Si, Co$_{\mathrm{i}}$–Zn$_{\mathrm{Si}}$, most stable geometry for each charge state
functional: DFT-HSE06
remark: the spin is unsure
hydrostatic strain-induced shift in formation energy for charge state q = 0 at ΔV/V = -1.5%: 52 meV
hydrostatic strain-induced shift in formation energy for charge state q = 0 at ΔV/V = +1.5%: -52 meV
ΔE$_{f}$ at -2% biaxial strain in the (001) plane, lowest-energy defect orientation, q = 0: -10 meV
ΔE$_{f}$ at +2% biaxial strain in the (001) plane, lowest-energy defect orientation, q = 0: -167 meV
ΔE$_{form}$ (-1% strain, uniaxial stress ∥ [110], q = 0, most stable orientation): -44 meV
ΔE$_{form}$ (+1% strain, uniaxial stress ∥ [110], q = 0, most stable orientation): -49 meV

initially bare cubic TaN(100), then modified (added Cl: 1.3 per nm²), recoil ejection of Cl from the surface, outermost Cl atom with 1 Cl-Ta bond to the surface, recoil along the outward surface normal, 0.77 nm² cell, 0 K
functional: r2SCAN molecular dynamics
remark: not checked against measurements; the fragment may still share charge with the slab where its flight was stopped; from the kinematics of one elastic head-on hit from behind, so not a sputtering threshold
minimum He ion energy needed to transfer the threshold recoil energy: 12.4 eV
minimum Ne ion energy needed to transfer the threshold recoil energy: 4.90 eV
minimum Ar ion energy needed to transfer the threshold recoil energy: 4.54 eV
minimum Kr ion energy needed to transfer the threshold recoil energy: 5.42 eV
minimum Xe ion energy needed to transfer the threshold recoil energy: 6.76 eV
lowest primary electron energy able to impart the threshold recoil: 68.5 keV

Sn–N bond scission in SnF$_{3}$-NHSn(OH)$_{3}$ (oxidized Sn nitride surface cluster) by aqueous HF in the presence of H$_{3}$O⁺, with 3 extra waters treated explicitly, 1 mol L⁻¹ preassembled etchant, metal first coordinates the incoming group
functional: ωB97M-V/SMD//B3LYP-D4
remark: this method missed its lab check; includes the metal's uptake of water; the metal may hold too few waters; forms with a further bridge, which can be much lower, were left out
ΔE$_{el}$(separated reactants → reactant complex): -280.1 kJ mol⁻¹
electronic energy of TS1 (Sn–F bond formation and 2 H transfers) relative to the separated reactants: -222.2 kJ mol⁻¹
electronic energy of the pre-cleavage intermediate bearing a new non-water ligand on the metal, referenced to the free reactants: -312.7 kJ mol⁻¹
relative electronic energy of transition state 2 (Sn-N scission and H transfer, separated reactants as zero): -213.4 kJ mol⁻¹
electronic energy of the post-reactive complex measured from the reactants at infinite separation: -339.1 kJ mol⁻¹

glassy GeS$_{2}$, reaction S-S + HCl → S-Cl + H-S of one molecule with one S-S bond, for the bond with the lowest-energy transition state found
functional: r2SCAN+rVV10
remark: barely checked against measurements; a learned potential made the glass; probably about 0.2 eV too low, to judge by coupled cluster on molecules; the molecule may have easier ways to react; a higher saddle may lie on the way
barrier height from the molecule's lowest-energy configuration adjacent to the bond: 1.23 eV

excess nitrogen atom in a-TiN, one cell, migration-limiting saddle on the easiest endless route, neighbours N 1.72 Å, Ti 1.92 Å, Ti 2.04 Å, Ti 2.14 Å, zero-point energy not included
functional: RPBE on rescaled r2SCAN geometries
remark: not checked against measurements; exchange with the host's own atoms wasn't searched, and may be easier; for H in metallic glasses such barriers are mostly above the measured ones; a learned potential made the glass
activation energy for permeation per atom relative to N$_{2}$ gas: 1.34 eV

bare, unpassivated (110) GaAs, surface Ga atom (bonded to 3 As, and to F of the adsorbate; 0.2 Å below the adsorbate-free surface's top heavy atom) beside reacted F2 (split into F (on As) and F (on Ga)), at a coverage of 0.74/nm²
functional: r2SCAN on r2SCAN+rVV10 geometries
remark: other products may be lower
Bader effective charge of gallium in the ground state: 1.07 e
final-state Bader charge of Ga, including the core-hole charge: 1.10 e

gaseous GaFCl, name: chlorofluorogallium
functional: binary-encounter-Bethe (BEB) theory on G0W0 levels//ωB97X-D3(BJ)
remark: not checked against measurements
peak position of the electron-impact ionization cross section: 84 eV

amorphous InZnO_x (In/Zn = 2/1), O atom (of a hydroxyl; neighbours Zn at 2.02 Å (which has 4 O), Zn at 2.09 Å (4 O), In at 2.33 Å (6 O); H at 0.967 Å; 0.97 Å from the defect) at interstitial H (charge +1; as a hydroxyl; nearest metals Zn at 2.4 Å, Zn at 2.5 Å, Zn at 2.5 Å, In at 2.8 Å and Zn at 2.9 Å)
functional: r2SCAN with half a core hole
remark: such values missed their lab check; a learned potential made the glass
defect-induced shift of the same atom's O K-edge onset: 1.97 eV
O K-edge absorption centroid shift relative to the same atom without the defect: 1.33 eV